## short-circuited Mo(110)/Hf₀.₅Zr₀.₅O₂(001)/Mo(110) capacitor with a polar Pca2_1 film, thickness 8 cation planes, ordered alloy, bcc Mo electrodes strained onto the film, abrupt single-domain, P with respect to cubic fluorite, polarized bottom→top, an extra H atom sitting between cation planes 4 and 5 counted from the bottom, one per 79 Å², no net cell charge, planes counted from the interface the polarization points away from
r2SCAN+rVV10 results
remark: not checked against measurements
defect-induced band shift relative to the Fermi level in cation plane 7: -0.03 eV
defect-induced band shift relative to the Fermi level in cation plane 8: 0.02 eV

## (0001)-oriented wurtzite Al₀.₆₇Sc₀.₃₃N between short-circuited silicon-terminated CoSi₂(111) electrodes, 8 cation planes thick, ordered alloy with zigzag chains of the rarer cation, fluorite-type CoSi2 strained to fit the film, abrupt single-domain model, polarized from bottom to top, with one N vacancy in the outermost layer at the bottom interface, one per 83 Å², neutral cell, planes counted from the interface that the polarization points away from
r2SCAN+rVV10 results
remark: not checked against measurements; an electrode reconstructed
defect-induced band shift relative to the Fermi level in cation plane 7: 0.04 eV
defect-induced band shift relative to the Fermi level in cation plane 8: 0.02 eV